DFT results

| Formula | Space group | Functional | Result |
|---|---|---|---|
| YBiTe3 | P2_1/m | HSE06 | calculated minimum vertical gap between the valence and conduction bands 1.64 eV; calculated band-gap energy (incl. SOC) 0.47 eV; calculated direct gap Eg,dir with spin-orbit coupling included 0.77 eV |
| Tl3PO3S | P6_3 | r2SCAN+rVV10 | nearest-neighbour bond length d(P–O) 1.53 Å; nearest-neighbour bond length d(P–S) 2.08 Å; nearest-neighbour bond length d(Tl–O) 2.52 Å |
| MnSnOCl2 | Cmcm | r2SCAN+U+rVV10 | effective mass of electrons along the crystallographic a axis 0.40 m0; electron effective mass along c 0.92 m0; electron mass parallel to the b-axis 2.3 m0 |
| CsNaHgSe | P4/nmm | HSE06 | calculated energy band gap 0.41 eV |
| LaCo2SiP | I4mm | r2SCAN | saturation magnetic polarisation Js 0.23 T; spin polarization P at the Fermi energy -5 % |
| NpH3 | Cmc21 | r2SCAN | c-axis hole mass mh,c 23 m0; b-axis hole effective mass 26 m0; effective hole mass parallel to a 49 m0 |
| Zr2Ni3CuAl2 | P3m1 | r2SCAN | real dielectric function ε1(633 nm) 11; Im(ε) at 633 nm 16 |
| Rb2TiO3 | Cmce | r2SCAN | mean Bader effective charge QB of Rb 0.85 e; mean Bader effective charge QB of Ti 2.17 e; mean Bader effective charge QB of O -1.29 e |
| Co3Al | Fm-3m | r2SCAN | real dielectric function ε1(633 nm) -18; Im(ε) at 633 nm 14 |
| HfNb2In | Imm2 | r2SCAN | mean Bader atomic volume of hafnium 16.9 Å3; mean Bader atomic volume of niobium 19.8 Å3; mean Bader atomic volume of indium 22.4 Å3 |
| Sr2Au3In6 | P-62m | r2SCAN | nearest-neighbour bond length d(Au–In) 2.71 Å; nearest-neighbour bond length d(Sr–Au) 3.51 Å |
| Pt8CuGa2 | C2/m | r2SCAN | magnitude of the Ga quadrupole coupling constant 22.4 MHz; Ga NQR frequency ν_NQR (highest line) 11.4 MHz |
| SrYIO6 | P-31c | r2SCAN | principal component of the electric field gradient at the strontium site -0.085 ×10²¹ V/m²; EFG asymmetry (Sr) 0.00; magnitude of the Sr quadrupole coupling constant 0.630 MHz; Sr NQR frequency ν_NQR (highest line) 0.105 MHz; principal component of the electric field gradient at the yttrium site 11.5 ×10²¹ V/m²; EFG asymmetry (Y) 0.00 |
| Ni3Zn2Si | Cmmm | r2SCAN | interband ε2 at 3 eV 8.9; interband ε2 at 5 eV 10 |
| LaYH2I4 | P-6m2 | r2SCAN+rVV10 | La 5d orbital occupancy per atom 2.0; La 4f orbital occupancy per atom 0.2; band center ε_4f − E_VBM of occupied La states -1.33 eV; Y 4d orbital occupancy per atom 1.9; H 1s orbital occupancy per atom 1.2; band center ε_1s − E_VBM of occupied H states -2.25 eV |
| Ac2O2S | P-3m1 | r2SCAN | principal component of the electric field gradient at the sulfur site 1.10 ×10²¹ V/m²; EFG asymmetry (S) 0.00; magnitude of the S quadrupole coupling constant 1.84 MHz; S NQR frequency ν_NQR (highest line) 0.920 MHz |